First-principles data

CrMoN2 (P4/mmm) was studied in DFT-PBEsol, where its magnetic moment equals 0.46 μ_B/atom.

LiGaVS4 (Imma) was studied in DFT-PBEsol, where its magnetic moment equals 0.14 μ_B/atom.

Within DFT-PBEsol, Ru3Co (P-6m2) (remark: doubtful) is found to have a magnetic moment of 0.00 μ_B/atom.

Within DFT-PBE, CrMnB4 (Pmmm) (remark: not the ground state) is found to have a magnetic moment of 0.20 μ_B/atom.

GaVS2Se2 (P2/m) was studied in r2SCAN+rVV10, where its magnetic moment equals 0.10 μ_B/atom.

Within DFT-PBE, YbReMnSb2 (P3m1) (-0.75% strain applied along the [0001] axis) (remark: 4f moments left out) is found to have a magnetic moment of 0.48 μ_B/atom.

NaGdGa6 (P4/mmm) ((110) in-plane biaxial strain of -4.5%) was studied in PW91, where its magnetic moment equals 0.88 μ_B/atom.

In experiments on GdFe2 (C15 Laves (MgCu2 type), Fd-3m), the saturation moment per atom is 1.2 μB. GdFe2 (F-43m) was studied in DFT-PBEsol, where its magnetic moment equals 1.01 μ_B/atom.